Calculated properties

Cr on Hf's site in monoclinic HfO2 in P21/c (net spin 3 μB at charge -1 and 4 μB at charge -2) was studied in DFT-r2SCAN (remark: the host also self-traps holes; such energies were too low in their lab check), where its vertical emission energy if radiative (hole capture at charge -2) equals 2.03 eV.